According to r2SCAN+rVV10, an inhibitor layer of aniline (bound by aniline → C6H6N* + ½ H2) on clean (110) facet of Cu (inhibitor coverage 0.9 nm⁻² (molecules), 1.08 nm² cell) has a mean N-Cu bond length to the surface of 1.99 angstrom, a mean C-Cu bond length to the surface of 2.28 angstrom, a mean Bader charge summed over the atoms of a molecule's largest adsorbed fragment of -0.54 e and a difference in cell dipole moment, inhibited minus uninhibited surface (positive if its positive end points outward) of 0.44 e Å.